- nonstoichiometric perovskite BaTiO3 missing 1 Ti and 2 O per 8-formula-unit supercell, most stable configuration found, fully relaxed cell: HSE06 on r2SCAN+rVV10 geometries (remark: not checked against measurements) energy relative to 0.875 perovskite BaTiO3 + 0.125 rock-salt BaO 224.1 meV per formula unit